[r2SCAN+rVV10] Mg4MnSe5 (space group I-4): V/N = 26 Å^3/atom